Calculated properties

Q: What does MS-B86bl give for an atomically thin sheet of InAt3 in No. 12 (thickness of 2 layers)?
A: The hole mass (harmonic mean over directions) is 0.504 m_e.

Task: estimate the DFT (r2SCAN) result for a neutral Sn vacancy in La4SnSbSe2 in P2/m (32-atom cell, from the pure elements).
Answer: formation energy 2.69 eV

Q: What does r2SCAN+D3(BJ) give for Cd5HgO6 in C2/m?
A: The mean distance from Hg to its 2 nearest neighbours is 2.410 Å and the mean distance from Cd to its 2 nearest neighbours is 2.332 Å.

Q: What does DFT (r2SCAN) give for calcium incorporated on the sodium sublattice (site 2 of 3) in Na2PdO3 in No. 12 (1/12 substitution) (remark: doubtful: a missing or small moment may come from starting with too little spin, or none)?
A: The substitution energy is -2.55 eV.

Task: estimate the MACE-MPA-0 (machine-learned potential) result for Ag2CuIn4 in No. 12 (remark: without LO-TO splitting).
Answer: highest zone-center phonon frequency 163 cm⁻¹

Task: estimate the rVV10 result for a sheet of 14H-PbI2 in P3m1 (4 layers).
Answer: ionization potential 6.23 eV

Q: What does DFT (PBEsol) give for TaTeSe3 in No. 40?
A: The density of states within about 0.4 eV of the Fermi level is 0.313 states/eV per atom and the energy of mixing from TaTe4 and TaSe4 in the P4/mcc structure is -2.423 meV/atom.

Q: What does DFT (PBEsol) give for ZrFe2OsB2 in No. 65?
A: The density of states within about 0.4 eV of the Fermi level is 0.749 states/eV per atom, the spin polarisation near the Fermi level is -32.08 %, the highest zone-centre vibration of the computed cell is 677.3 cm⁻¹ and the largest spin moment on one atom is 1.111 μB.

Task: estimate the mTASK result for a neutral missing phosphorus atom (site 1 of 2) in ordered Rb0.5K1.5AuP in No. 6 (supercell size: 32 atoms).
Answer: computed widest gap near the Fermi level 1.061 eV and computed gap between filled and empty levels 0.404 eV

Task: estimate the hybrid DFT (HSE06) result for gallium incorporated on the silicon sublattice (next to 3 Si and 6 Y) in Y3Si4 in No. 63 (Ga doping level: 12.5%).
Answer: density of states within about 0.4 eV of the Fermi level 0.355 states/eV per atom

Task: estimate the DFT (r2SCAN) result for Y2NO in No. 166.
Answer: density of states within about 0.2 eV of the Fermi level 0.243 states/eV per atom and mean Fermi velocity 7.928 10⁵ m/s

Q: What does DFT (PBEsol) give for nitrogen incorporated on the boron sublattice (6-fold site) in Ru2B3 in No. 194 (1/24 substitution)?
A: The substitution energy is 2.47 eV.

Q: What does DFT (r2SCAN) give for the (100) surface of BaIr2Sn2 in I4/mmm (6.7 Å film)?
A: The work function is 3.47 eV.

Task: estimate the DFT (r2SCAN) result for a neutral Ge-on-Sn antisite in SnGe6 in R-3m (42-atom cell, Ge-rich).
Answer: formation energy 0.01 eV

Q: What does vdW-DF give for Ti3Fe in No. 12?
A: The density of states within about 0.4 eV of the Fermi level is 1.044 states/eV per atom.

Task: estimate the mBEEF result for CaYPd4Al2 in No. 187.
Answer: density of states within about 0.2 eV of the Fermi level 0.507 states/eV per atom